Simulation summary

HSE06 ΔSCF on r2SCAN geometries predicts that an In atom (with a share of the trapped electrons; neighbours O at 2.14, 2.15, 2.21 and 2.41 Å; nearest metal Ga at 2.67 Å; 1.85 Å from the defect) at an O vacancy holding one H (charge -1; as H on metal; the missing O was bonded to 2 In and 1 Ga; nearest metals Ga at 1.6 Å, In at 1.9 Å, In at 2.3 Å, In at 3.2 Å and Zn at 3.3 Å) in amorphous InGaZnO_x (In/Ga/Zn molar ratio 1/2/1) (remark: not checked against measurements; a learned potential made the glass; metals trap two of the electrons, and in HSE06 such forms are almost never as stable as charge +1; without the cell's charged background, about 0.2 eV higher per unit of positive charge) has an In 3d core-level binding energy shift relative to the In average in the defect-free film of -0.30 eV.
HSE06 ΔSCF on r2SCAN geometries predicts that an In atom (with a share of the trapped electrons; neighbours O at 2.06, 2.15 and 2.49 Å; nearest metal Zn at 2.56 Å; 1.89 Å from the defect) at an O vacancy holding one H (charge -1; as H on metal; the missing O was bonded to 1 In and 2 Zn; nearest metals Zn at 1.2 Å, In at 1.9 Å, Zn at 2.1 Å, Ga at 3.1 Å and Zn at 3.7 Å) in underdense amorphous InGaZnO4 of density 5.53 g/cm³ (remark: not checked against measurements; a learned potential made the glass; metals trap two of the electrons, and in HSE06 such forms are almost never as stable as charge +1; includes a lasting rearrangement of the glass; without the cell's charged background, about 0.2 eV higher per unit of positive charge) has an In 3d core-level binding energy shift relative to the In average in the defect-free film of -0.42 eV.
r2SCAN ΔSCF predicts that an In atom (with a share of the trapped electrons; neighbours O at 2.15, 2.15, 2.20 and 2.54 Å; nearest metal Ga at 2.84 Å; 1.81 Å from the defect) at an O vacancy (charge 0; the missing O was bonded to 2 In and 1 Ga; nearest metals Ga at 1.5 Å, In at 1.8 Å, In at 2.5 Å, Ga at 3.4 Å and Zn at 3.5 Å) in amorphous InGaZnO_x (In/Ga/Zn molar ratio 3/1/2) (remark: not checked against measurements; a learned potential made the glass) has an In 3d core-level binding energy shift relative to the In average in the defect-free film of 0.03 eV.
LAK ΔSCF on r2SCAN geometries gives an In atom (with a share of the trapped electrons; neighbours O at 2.05, 2.07 and 2.29 Å; nearest metal In at 2.87 Å; 1.62 Å from the defect) at an O vacancy (charge 0; the missing O was bonded to 4 In; nearest metals In at 1.6 Å, In at 1.8 Å, In at 2.2 Å, In at 2.5 Å and In at 3.6 Å) in amorphous In2O3 (remark: not checked against measurements; a learned potential made the glass) an In 3d core-level binding energy shift relative to the In average in the defect-free film of -0.43 eV.